DFT results

compound; space group; functional; result
CoZrRuO6; P2_1/c, No. 14; r²SCAN+U; atomic volume 10.2 Å³/atom
Ca3Ti2VN6; P2_1/m, No. 11; r2SCAN; computed energy gap 0.00 eV
CaC2As2; Pm, No. 6; r2SCAN; "mass density 4.00 g/cc; energy relative to competing phases 50 meV per atom; cohesive energy (E_coh) 5.09 eV/atom; Fermi-level density of states 0.08 per eV per atom"
Fe2CoCu; P4/mmm, No. 123; r2SCAN; bulk modulus B 175 GPa
MgPtF5; P1; r2SCAN; heat of formation -2.32 eV/atom
ScRu2Ge2; I4/mmm, No. 139; r2SCAN; "shear modulus G 49 GPa; Young's modulus E 134 GPa"
BiRhRuO6; P2_1/m, No. 11; r²SCAN+rVV10; "max. atomic moment 1.22 Bohr magnetons; spontaneous magnetization 0.00 T; abs((N_↑ − N_↓)/(N_↑ + N_↓)) at E_F 0.00 %; energy of the lowest non-ferromagnetic order relative to the ferromagnetic state -71 meV per magnetic atom"
Mg2HgO3; P-1, No. 2; r²SCAN+rVV10; "mass density 6.66 g/cc; cohesive energy (E_coh) 4.23 eV/atom"
LiCa2CuSeS2; R3m, No. 160; r2SCAN; "shear modulus G 41 GPa; Young's modulus E 100 GPa"
Bi2CoSnO6; P21/c; r²SCAN+U+rVV10; "max. atomic moment 2.58 Bohr magnetons; energy of the lowest non-ferromagnetic order relative to the ferromagnetic state -43 meV per magnetic atom"
Cu2NiIn; R3m; r2SCAN; magnetic moment 0.00 Bohr magnetons per atom
Co5SiB2 (310) surface; I4/mcm, No. 140; r2SCAN; E_vac − E_F 4.76 eV
Mg3VO4; I4_132, No. 214; r²SCAN+U; "max. atomic moment 2.19 Bohr magnetons; spontaneous magnetization 0.00 T; energy of the lowest non-ferromagnetic order relative to the ferromagnetic state -204 meV per magnetic atom"
La2CuTiO6; Pca2_1, No. 29; HSE06; heat of formation -2.86 eV/atom
K2CuBi; Cmcm; HSE06; computed energy gap 1.39 eV
Co2ZnB (10-10) surface; P-6m2, No. 187; r2SCAN; E_surf 1.75 J m⁻²
V2ZnB3; Cmcm, No. 63; PBEsol; "mass density 6.06 g/cc; energy relative to competing phases 80 meV per atom; Fermi-level density of states 0.36 per eV per atom"
Y2Ge; I4/mmm, No. 139; r2SCAN; "mass density 5.39 g/cc; energy relative to competing phases 82 meV per atom; cohesive energy (E_coh) 4.78 eV/atom; Fermi-level density of states 0.68 per eV per atom"
In6B; Imm2; r2SCAN; computed energy gap 0.00 eV
NaInS2 (112) surface; P-4m2, No. 115; r2SCAN; E_surf 0.47 J m⁻²
LiCuMgCrO4; P2/m; r²SCAN+U; heat of formation -2.09 eV/atom
Fe3RuAl8; P4_2/mnm, No. 136; PBEsol; bulk modulus B 163 GPa
Na3Os2Sb5; Pc; r2SCAN; atomic volume 23.4 Å³/atom
YRhZnSi; Pnma, No. 62; r2SCAN; magnetic moment 0.00 Bohr magnetons per atom
AgRuO(PO4); C2/c, No. 15; r²SCAN+rVV10; heat of formation -1.54 eV/atom
Ag3Ga2P3; P-4; r²SCAN+rVV10; atomic volume 19.1 Å³/atom
LaTiRuO6; P312, No. 149; r2SCAN; heat of formation -2.64 eV/atom
Nb; Pm-3n; r2SCAN; heat of formation 0.10 eV/atom
Ni2Sb2Te5; P-3m1, No. 164; r²SCAN+rVV10; heat of formation -0.15 eV/atom
Fe6Ga2B (010) surface; Pnnm, No. 58; r2SCAN; E_vac − E_F 4.52 eV
TiCu4As2P2; R-3m; r²SCAN+rVV10; "mass density 6.07 g/cc; energy relative to competing phases 39 meV per atom; cohesive energy (E_coh) 4.15 eV/atom; Fermi-level density of states 0.25 per eV per atom"
MoNi2Cu; Pmmn, No. 59; r2SCAN; heat of formation -0.02 eV/atom